Task: estimate the PBEsol result for Ag1 Al1 Te4 Zn2 (I-42m, tetragonal).
Answer: elastic constant C33 67.46 GPa, elastic constant C44 28.11 GPa, Poisson's ratio (Hill average) 0.318, longitudinal speed of sound in a polycrystal 3.737 km/s, transverse speed of sound in a polycrystal 1.930 km/s and elastic Debye temperature 209.6 K